Nb$_{2}$PdPt$_{3}$Ti$_{6}$ (space group I4mm) by optB88-vdW (remark: doubtful: it includes the strain energy of another functional's geometry) -> mixing enthalpy with respect to P4/mmm Ti$_{3}$NbPd$_{2}$ and P4/mmm Ti$_{3}$NbPt$_{2}$ -7.048 meV/atom